Computed values

Within transition-state theory on r2SCAN+rVV10, the reaction [C7H8N]* + MoCl5 → Cl* + [C7H8N]MoCl4* at a full inhibitor layer of p-toluidine (bound by toluidine → C7H8N* + ½ H2; 5.6 per nm²), less one molecule per cell, on pristine (100) surface of TiN (1.78 nm² slab cell, gas phase at 10 Pa) (remark: not checked against measurements; each molecule is taken to wait as the bound ion; from a constrained structure, not a true saddle; in the adsorbed product the ligand only bridges to the surface; the top may be a constrained point on the way into the layer; the top of the way in, as none of the reaction's own was located; with estimated vibrations) is found to have a log10 kr (reverse reaction, kr in s⁻¹) at 400 °C of 1.8.

Within transition-state theory on rev-vdW-DF2//r2SCAN+rVV10, the reaction HfCp(OMe)3 → Hf(C5H5)(OMe)2* + OMe* (HfCp(OMe)3 = (cyclopentadienyl)trimethoxohafnium) at a full inhibitor layer of butanethiol (bound by BuSH → C4H9S* + ½ H2; 6.1 per nm²), less one molecule per cell, on bare Cu(111) slab (1.48 nm² slab cell, gas phase at 10 Pa) (remark: not checked against measurements; a product has no bond to the surface, and might desorb; includes a rearrangement of the surface; the inhibitors move aside, over an unknown barrier; with estimated vibrations) is found to have a log10 kr (reverse reaction, kr in s⁻¹) at 250 °C of 1.4.